DFT results

| Compound | Symmetry | Method | Cm 6d electron count per atom (filled states) | ε_6d − E_VBM (Cm, occupied states) [eV] | Cm 5f electron count per atom (filled states) | ε_5f − E_VBM (Cm, occupied states) [eV] | I 5p PDOS per atom integrated over occupied states | Occupied I 5p band center relative to the valence band maximum [eV] |
|---|---|---|---|---|---|---|---|---|
| SrCmIO6 | P-31c | r2SCAN | 1.1 | -3.51 | 7.1 | -1.11 | 1.4 | -6.68 |